[r²SCAN+rVV10] one W atom on free-standing monolayer graphene with a single C vacancy at 6% biaxial stretching, where it lands: net atomic charge of W from Bader analysis = 1.41 e, W magnetic moment (Hirshfeld) = 1.51 μB, net spin moment = 2 μB, shortest W-C distance = 1.95 angstrom
[r²SCAN] 2H-WSe2 (P63/mmc), Re on W's site, 2H polytype, at the measured lattice, charge +1, atom: W with 6 Se at 2.52 to 2.53 Å, 3.3 Å from the defect: net Bader charge on W in the ground state = 1.11 e, change in W Bader charge relative to the perfect crystal = 0.03 e
[r²SCAN] NbC (Fm-3m), W migration by the vacancy mechanism, on Nb's site, paired with a vacancy of Nb: Bader charge on W at the saddle point = 1.59 e, magnetic moment of W at the transition state = 0.0 μB, relaxation volume ΔV_rel at the transition state = 3.4 Å3, minimum W-C distance at the transition state = 2.07 angstrom
[r²SCAN on r²SCAN+rVV10 geometries] α-cristobalite SiO2(101) with 4.9 Q³ silanols/nm², W atom (in F4H2NW; bonded to 4 F and N, and to O of the surface) of the adsorbed product of the step O-WF5* + NH3 → O-WF4(NH2)* + HF (earlier: WF6 binds at O-H and loses F as HF), coverage 0.61 per nm² (remark: the product may have lower forms; less sure, as electrons probably drifted into a level that the hole pulls down): Q_Bader of W (final state, incl. core-hole charge) = 3.05 e, Bader electron gain ΔN of the adsorbate in response to core ionization (overestimates the transferred charge) = 0.39
[r²SCAN on r²SCAN+rVV10 geometries] W(110) (clean surface), surface W atom (bonded to 10 W, and to O of the adsorbate; level with the adsorbate-free surface's top heavy atom; one of 4 alike) beside reacted O2 (split into 2 × O (on W)), coverage 0.88 per nm² (remark: other products may be lower): net Bader charge of the tungsten atom in the ground state = 0.34 e, Q_Bader of W (final state, incl. core-hole charge) = -0.20 e, range of initial-state W 4f7/2 core-level shifts among like atoms (max − min) = 0.22 eV
[r²SCAN] W atom inserted into amorphous Ta36Si14N50, relaxed from the largest voids, mean over sites (remark: a learned potential made the glass): electrons lost by W at the lowest-barrier hop's transition state (Bader analysis) = 1.11 e, atomic volume of W from Bader analysis, saddle point of the easiest hop = 15.6 Å3, W magmom at the transition state of the easiest hop = 0.2 μB, W nearest-neighbor distance in the transition state of the easiest hop = 2.00 angstrom
[r²SCAN on r²SCAN+rVV10 geometries] Rh(111) (clean surface), W atom (in Cl5W; bonded to 5 Cl, and to 3 Rh of the surface) of reacted WCl6 (split into Cl5W (on Rh) and Cl (on Rh)), coverage 1.01 per nm² (remark: other products may be lower): net Bader charge of the tungsten atom in the ground state = 1.79 e, Q_Bader of W (final state, incl. core-hole charge) = 1.32 e, Bader electron gain ΔN of the adsorbate in response to core ionization (overestimates the transferred charge) = 1.25
[r²SCAN on r²SCAN+rVV10 geometries] Ir(111) (clean surface), W atom (bonded to 6 C) of intact adsorbed W(CO)6, coverage 0.98 per nm² (remark: at best metastable, as a reacted form is lower): net Bader charge of the tungsten atom in the ground state = 1.60 e, Q_Bader of W (final state, incl. core-hole charge) = 1.29 e, Bader electron gain ΔN of the adsorbate in response to core ionization (overestimates the transferred charge) = 0.87